Calculated properties

[PET-OMat-S (machine-learned potential)] Nb2CN in P-3m1: lowest optical phonon at the zone centre (negative if imaginary) = 167.6 cm⁻¹
[r²SCAN] Ge7S3Se4 in R3m, ordered, space group R3m, 29% unlike pairs: hole mass (harmonic mean over directions) = 0.092 m_e
[HSE06@PBE] W2Mo2Se7Te in Cm, +1.5% biaxial strain in the (100) plane, other dimensions held: theoretical smallest direct gap = 1.482 eV
[GGA-PBE] zinc blende SiGe (remark: doubtful): static dielectric constant = 15.7
[r²SCAN] CoNi2B3 in C2/m: formation energy = -0.26 eV per atom
[PBEsol+D3(BJ)] NaAs2 in Fd-3m: volume = 20.1 Å³ per atom
[PET-OMat-S (machine-learned potential)] NbTaAsSb in Pc: lowest optical phonon at the zone centre (negative if imaginary) = 79.43 cm⁻¹
[rSCAN] TiGeSi2O8 in P3m1: volume = 19.4 Å³ per atom
[MACE-MPA-0 (machine-learned potential)] Co4MoTa in P-6m2: volume = 12.5 Å³ per atom
[GGA-PBEsol] AlGa2PAs2 in Pm, under biaxial strain of +1% in the (001) plane: volume = 22.2 Å³ per atom
[PET-OMat-S (machine-learned potential)] WTiO5 in Amm2: lowest optical phonon at the zone centre (negative if imaginary) = -364.0 cm⁻¹
[DFT-LDA] WTa3N4 in P-3m1: density of states within about 0.2 eV of the Fermi level = 0.238 states/eV per atom
[GGA-PBEsol] GaInSe3 in R32 (remark: doubtful: it includes the strain energy of another functional's geometry): formation energy = -0.42 eV per atom
[GGA-PBEsol] TiZrPb2O6 in P4/mmm: volume = 13.1 Å³ per atom
[DFT-LDA] Si2N2O in Cmc21: theoretical smallest direct gap = 5.666 eV
[HSE06@PBE] BePdF6 in R-3: theoretical band gap = 3.62 eV